Zn2SiTe4 (I-42m) / DD-r2SCANH with spin-orbit coupling / excess of the least direct gap over the band gap by DD-r2SCANH 0.57 eV
AlScCO (R-3m) / DD-r2SCANH / excess of the least direct gap over the band gap by DD-r2SCANH 1.06 eV